Sn16Au2PdAg (No. 3); rMS-RPBEl (remark: doubtful: it includes the strain energy of another functional's geometry); energy of mixing from PdAuSn8 and AgAuSn8 in the P2/c structure: -0.364 meV/atom